First-principles data

At the HSE06 ΔSCF on r²SCAN+rVV10 geometries level, a surface Zn atom (bonded to 4 O, and to O of the adsorbate; 1.3 Å below the adsorbate-free surface's top heavy atom) beside reacted hexafluoroacetylacetone (enol) (split into C5HF6O2 (on Zn) and H (on O)) on hydroxylated wurtzite-phase ZnO(10-10) carrying 3.0 terminal and 3.0 bridging OH with 3.0 co-adsorbed H2O per nm² (areal coverage of 0.75 per square nanometer) (remark: its lab check passed, but had no case like this; other products may be lower) shows a zinc 2p3/2 core-electron binding energy shift (ΔCEBE) from the same level in the substrate of 0.36 eV.